Calculated properties

[r2SCAN+rVV10] monoclinic H6N3OP in #14: mean Bader basin volume (P) = 3.4 Å³, mean Bader basin volume (O) = 17.5 Å³, mean Bader basin volume (N) = 18.0 Å³, mean Bader basin volume (H) = 3.1 Å³
[r2SCAN+U] monoclinic C2FeK2O6 in #12: mean Bader basin volume (K) = 17.2 Å³, mean Bader basin volume (Fe) = 9.6 Å³, mean Bader basin volume (C) = 3.2 Å³, mean Bader basin volume (O) = 14.0 Å³
[r2SCAN meta-GGA] Y2ScZnC in P4/mmm: mean Bader basin volume (Y) = 17.6 Å³, mean Bader basin volume (Sc) = 13.5 Å³, mean Bader basin volume (Zn) = 39.5 Å³, mean Bader basin volume (C) = 19.4 Å³
[r2SCAN meta-GGA] monoclinic AgBa3Cu17P6 in #12: mean Bader basin volume (Ba) = 26.0 Å³, mean Bader basin volume (Cu) = 12.4 Å³, mean Bader basin volume (Ag) = 17.8 Å³, mean Bader basin volume (P) = 22.1 Å³